Simulation summary

## 3C-silicon carbide, La_Si center, charge state -1
GGA-PBEsol results
remark: from a small supercell, whose images affect the defect strongly
lanthanum–carbon distance for the 4 closest carbon neighbors: 2.27 Å
k_stretch(La–C) for the 4 nearest C atoms: 10.7 eV/Å²